DFT results

We ran HSE06 on Zr2O3S (Pcca) (temperature: 300) and found that its κL,avg (300 K, isotopically pure, BTE, HSE06) is 4.26 W m⁻¹ K⁻¹, its four-phonon scattering rate normalized to the total rate for heat-carrying phonons at 300 K (BTE at the HSE06 level) is 7.1 % and its thermal-conductivity-weighted median phonon mean free path at 300 K from HSE06 BTE calculations is 5.4 nm.

When ZnGe8S (Imm2) (temperature: 300) is calculated with HSE06, the κL,avg (300 K, isotopically pure, BTE, HSE06) is 18.30 W m⁻¹ K⁻¹, the four-phonon scattering rate normalized to the total rate for heat-carrying phonons at 300 K (BTE at the HSE06 level) is 8.5 %, the thermal-conductivity-weighted median phonon mean free path at 300 K from HSE06 BTE calculations is 193.5 nm and the increase in lattice thermal conductivity on isotopic purification at 300 K (HSE06) is 6.3 %.

When GaTi3Ge3TaO16 (Cmmm) (temperature: 300) is calculated with HSE06, the κL,avg (300 K, isotopically pure, BTE, HSE06) is 8.44 W m⁻¹ K⁻¹, the four-phonon scattering rate normalized to the total rate for heat-carrying phonons at 300 K (BTE at the HSE06 level) is 8.0 % and the thermal-conductivity-weighted median phonon mean free path at 300 K from HSE06 BTE calculations is 30.5 nm.

We ran HSE06 on Ba3Ta6Si4O26 (P-62m) (temperature: 300) and found that its κL,avg (300 K, isotopically pure, BTE, HSE06) is 3.19 W m⁻¹ K⁻¹, its four-phonon scattering rate normalized to the total rate for heat-carrying phonons at 300 K (BTE at the HSE06 level) is 9.6 % and its thermal-conductivity-weighted median phonon mean free path at 300 K from HSE06 BTE calculations is 22.3 nm.